Task: estimate the r2SCAN+rVV10 result for Na3ErBr6 (C2).
Answer: electron eff. mass (13° off the (100) normal) 1.4 m_0, b-axis electron effective mass 1.7 m_0 and effective electron mass at 13° to the c direction 1.9 m_0

Task: estimate the r2SCAN+rVV10 shifted to the HSE06 gap result for CeAgH2Br8 (P-1).
Answer: static refractive index n(0) 2.49, high-frequency relative permittivity 6.22, refractive index at 589 nm 2.13, long-wavelength birefringence 0.992, birefringence at 589 nm 0.453 and direct-transition absorption onset at α = 1 × 10⁴ cm⁻¹ 1.16 eV

Task: estimate the r2SCAN shifted to the HSE06 gap result for cubic K3AlF6.
Answer: static refractive index n(0) 1.38, high-frequency relative permittivity 1.90, refractive index at 589 nm 1.38, Abbe value 120, direct-transition absorption onset at α = 1 × 10⁴ cm⁻¹ 9.21 eV and calculated energy difference ΔE (absorption onset minus band gap) 0.50 eV
As measured, K3AlF6 (I41/a) has a refractive index of 1.377 (at 589 nm).

Task: estimate the r²SCAN result for Au4Si (C2221).
Answer: DOS(EF) (with SOC) 0.10 per eV per atom

Task: estimate the r²SCAN result for Sc6IrCu5 (Cmmm).
Answer: shortest Sc–Cu bond length 2.78 Å and shortest Sc–Ir bond length 2.78 Å

Task: estimate the r²SCAN result for Cs2CaPuO6 (Fm-3m).
Answer: number of 2p electrons per oxygen atom in filled states 4.7 and barycentre of the filled part of the O 2p band referenced to the valence band edge Ev -1.63 eV

Q: What does r²SCAN give for Sc2Ni2Rh4B (I4/mmm) (remark: metallic, and in good metals electrons carry most of the heat)?
A: The B/G ratio is 2.32, the longitudinal acoustic velocity is 5.98 km s⁻¹, the transverse speed of sound is 3.13 km s⁻¹, the Debye-averaged speed of sound is 3.50 km s⁻¹, the Debye temperature TD is 439 K and the κL,min is 1.2 W m-1 K-1.

Q: What does r²SCAN give for AgCuPO4 (I-4)?
A: The K0 is 74 GPa.

Q: What does HSE give for Sr2HoRuO6 (P2_1/c) (remark: 4f levels left out)?
A: The calculated direct gap Eg^dir is 2.53 eV.

Task: estimate the r2SCAN+rVV10 shifted to the HSE06 gap result for C4H14N2O11S2U (C2/c).
Answer: refractive index along the b axis at 589 nm 1.64, n(589 nm) at 29° from c 1.68 and n (λ = 589 nm, E at 13° to a) 1.69

Q: What does r2SCAN+rVV10 give for SrY5Te6 (C2/m)?
A: The DOS(EF) (with SOC) is 0.46 per eV per atom.

Q: What does HSE give for Mn3(P2O7)2 (P-1)?
A: The calculated direct gap Eg^dir is 0.66 eV.

Task: estimate the r²SCAN result for Ti5NbRu4 (P4/mmm).
Answer: (ρλ)_max (worst transport axis) 25.3 ×10⁻¹⁶ Ω m²

Task: estimate the r²SCAN result for Ag4AuGa (Amm2).
Answer: C11 165 GPa, C12 76.1 GPa, C13 77.4 GPa, C22 155 GPa, C23 93.5 GPa and C33 150 GPa

Task: estimate the r²SCAN result for Ba2Rh2Zn3 (C2/m).
Answer: Ba 5d contribution to N(EF) in states per eV per Ba atom 0.63, Rh 4d contribution to N(EF) in states per eV per Rh atom 0.49 and Zn 3d contribution to N(EF) in states per eV per Zn atom 0.011

Q: What does r2SCAN+rVV10 give for Ba4SbAsO (I4mm)?
A: The C11 is 68.5 GPa, the C12 is 27.2 GPa, the C13 is 23.6 GPa, the C33 is 65.7 GPa, the C44 is 17.8 GPa and the C66 is 24.9 GPa.